- TiMoGe$_{4}$ (F222): GGA-PBEsol atomic volume 15 A^3/atom
- Sc$_{2}$Co$_{4}$MgZn (Amm2): r²SCAN (remark: doubtful: the cells may be in different spin or electronic states, so their differences needn't come from the stated change) atomic volume 13 A^3/atom
- BaAu$_{2}$SnSeS$_{3}$ (P1): GGA-PBEsol atomic volume 26 A^3/atom
- LaPdSi2 (Cmcm): HSE atomic volume 19 A^3/atom